Computed values

r²SCAN predicts that a v_Bi^0 center in Cu3BiO4 (space group Pm-3n) (32-atom simulation cell, with respect to the elemental phases) has a formation enthalpy of 2.1 eV.